crystal, space group, functional, calculated lowest direct bandgap [eV]
tetragonal ordered Cd0.75Zn0.25Se, I-42m, HSE06 hybrid DFT, 1.630